Simulation summary

[HSE06@PBE] BN (F-43m), -2% biaxial strain in the (001) plane: calculated energy gap = 5.6 eV [measured: unstrained BN (cubic, F-43m): band gap = 6.0 eV]